Computed values

Q: What does r2SCAN+rVV10 give for the band of the symmetric Ru-C stretch of CH bonded to two C and Ru (one mode per cell) at the reacting site before the step O-Ru(C5H5)* + H2O + H2O → O-Ru(OH)* + CpH + H2O (earlier: RuCp2 binds at O-H and loses Cp as CpH) on α-cristobalite SiO2(101) with 4.9 single silanols per nm² (1.6 nm² cell) (remark: not checked against measurements; less sure, as it couples to atoms that were held)?
A: The integrated IR absorption intensity per cell, polarised along the surface normal is 9.1 km/mol.

Q: What does rev-vdW-DF2 give for the band of the symmetric C-H stretch of CH3 bonded to Ga (2 modes per cell) at the reacting site before the step O-GaMe2* + H2O → O-GaMe(OH)* + CH4 (earlier: GaMe3 binds at O-H and loses Me as CH4) on a-InGaZnO4 terminated by OH at an areal density of 6.9 nm⁻² (1.2 nm² cell) (remark: not checked against measurements; one small patch, and a learned potential made the glass)?
A: The integrated IR absorption intensity per cell, polarised along the surface normal is 4.6 km/mol.

Q: What does GGA-PBEsol give for the band of the Mo-F stretch of F bonded to Mo and Ru (mixed with the skeletal bend at Mo bonded to five F and three Ru; skeletal bend at Ru bonded to F and 9 Ru; the lower in wavenumber of 2 such; one mode per cell) at the reacting site after the step MoF6 → MoF5* + F* on bare Ru(0001) (1.0 nm² cell) (remark: not checked against measurements; the product may have lower forms)?
A: The integrated IR absorption intensity per cell, polarised along the surface normal is 0.0 km/mol.

Task: estimate the r2SCAN+rVV10 result for the band of the rock of NH2 bonded to Si (mixed with the motion of the slab's own bonds; 7 modes per cell) at the reacting site before the step N-H* + MoF6 → N-MoF5* + HF on β-Si3N4(0001) functionalized with NH2 at 6.0/nm² and NH at 6.0/nm² (1.5 nm² cell) (remark: not checked against measurements; other bonds also changed, which the equation doesn't show).
Answer: integrated IR absorption intensity per cell, polarised along the surface normal 13 km/mol

Task: estimate the GGA-PBEsol result for the band of the antisymmetric C-H stretch of CH3 bonded to N (2 modes per cell) at the reacting site after the step SiMe3(NMe2) → SiMe3* + NMe2* on InAs(110), clean surface (1.6 nm² cell) (remark: not checked against measurements; the product may have lower forms).
Answer: integrated IR absorption intensity per cell, polarised along the surface normal 4.5 km/mol

Task: estimate the rev-vdW-DF2 result for the band of the N-C stretch of CH3 bonded to N (mixed with the N-C stretch of CH2 bonded to C and N; C-C stretch of CH3 bonded to C; the higher in wavenumber of 2 such; 2 modes per cell) at the reacting site after the step Ge-H* + Hf(NEtMe)4 → Ge-Hf(NEtMe)3* + HNEtMe on H/Ge(100)-(2×1) at 1 ML coverage (one H on each dimerized Ge) (1.3 nm² cell) (remark: not checked against measurements; the product may have lower forms).
Answer: integrated IR absorption intensity per cell, polarised along the surface normal 8.3 km/mol

Q: What does GGA-PBEsol give for the band of the Si-O stretch of O bonded to two Al and Si (one mode per cell) at the reacting site after the step O-H* + O-SiMe2(NMe2)* → (O)2SiMe2* + HNMe2 (earlier: SiMe2(NMe2)2 binds at O-H and loses NMe2 as HNMe2) on hydroxylated α-Al2O3(0001) (15.3 bridging OH/nm²) (1.4 nm² cell) (remark: not checked against measurements; the product may have lower forms)?
A: The integrated IR absorption intensity per cell, polarised along the surface normal is 130 km/mol.

Q: What does r2SCAN+rVV10 give for the band of the symmetric Hf-Cl stretch of Cl bonded to Hf (one mode per cell) at the reacting site after the step HfCl4 → HfCl3* + Cl* on clean (0001) surface of cobalt (0.8 nm² cell) (remark: not checked against measurements; the product may have lower forms)?
A: The integrated IR absorption intensity per cell, polarised along the surface normal is 3.0 km/mol.

Task: estimate the r2SCAN+rVV10 result for the band of the Al-N stretch of N bonded to Al and two C (one mode per cell) at the reacting site after the step Hf(NMe2)4 → Hf(NMe2)3* + NMe2* on AlN(10-10), clean surface (0.9 nm² cell) (remark: not checked against measurements; the product may have lower forms; less sure, as it couples to atoms that were held).
Answer: integrated IR absorption intensity per cell, polarised along the surface normal 2.6 km/mol

Q: What does rev-vdW-DF2 give for the band of the bend of CH bonded to two C and two Mo (mixed with the bend of CH bonded to two C and Mo; C-C stretch of CH bonded to two C and Mo; the 4th highest in wavenumber of 7 such; 2 modes per cell) at the reacting site before the step C5H5* + H* → CpH (earlier: CpH dissociates at a bond to H) on bare Mo(110) (1.1 nm² cell) (remark: not checked against measurements)?
A: The integrated IR absorption intensity per cell, polarised along the surface normal is 1.3 km/mol.

Task: estimate the GGA-PBEsol result for the band of the C-C stretch of CH bonded to two C and Co (the lower in wavenumber of 2 such; one mode per cell) at the reacting site after the step CoCp(CO)2 → Co(C5H5)(CO)* + CO* on clean (111) surface of iridium (1.0 nm² cell) (remark: not checked against measurements; the product may have lower forms).
Answer: integrated IR absorption intensity per cell, polarised along the surface normal 0.2 km/mol

Q: What does GGA-PBEsol give for the band of the wag of NH2 bonded to Si (the lower in wavenumber of 2 such; one mode per cell) at the reacting site after the step N-H* + MoO2Cl2 → N-MoO2Cl* + HCl on Si(100)-(2×1), with one NH2 and one H on each dimer, and every NH2 on the same side of the row (1.2 nm² cell) (remark: not checked against measurements; the product may have lower forms)?
A: The integrated IR absorption intensity per cell, polarised along the surface normal is 49 km/mol.

Task: estimate the GGA-PBEsol result for the band of the twist of NH2 bonded to two Rh (2 modes per cell) at the reacting site after the step N2H4 → NH2* + NH2* (N2H4 dissociates at its N-N bond) on clean (111) surface of rhodium (1.0 nm² cell) (remark: not checked against measurements; the product may have lower forms).
Answer: integrated IR absorption intensity per cell, polarised along the surface normal 0.0 km/mol

Q: What does GGA-PBEsol give for the band of the bend of OH bonded to Hf (one mode per cell) at the reacting site before the step O-H* + AlEt3 → O-AlEt2* + C2H6 on hydroxylated monoclinic HfO2(-111), with 2.3 terminal OH and 2.3 bridging OH per nm² (1.3 nm² cell) (remark: not checked against measurements)?
A: The integrated IR absorption intensity per cell, polarised along the surface normal is 18 km/mol.

Task: estimate the rev-vdW-DF2 result for the band of the rock of CH3 bonded to Si (the highest in wavenumber of 3 such; 3 modes per cell) at the reacting site after the step O-H* + SiMe3(NMe2) → O-SiMe3* + HNMe2 on hydroxylated monoclinic ZrO2(001), with 7.5 bridging OH per nm² (1.1 nm² cell) (remark: not checked against measurements; the product may have lower forms).
Answer: integrated IR absorption intensity per cell, polarised along the surface normal 27 km/mol

Q: What does GGA-PBEsol give for the band of the skeletal bend at N bonded to two Au and two C (mixed with the antisymmetric Au-N stretch of N bonded to two Au and two C; the lower in wavenumber of 2 such; one mode per cell) at the reacting site after the step SiMe3(NMe2) → SiMe3* + NMe2* on clean (111) surface of gold (1.2 nm² cell) (remark: not checked against measurements; the real surface's full reconstruction is left out; the product may have lower forms)?
A: The integrated IR absorption intensity per cell, polarised along the surface normal is 0.1 km/mol.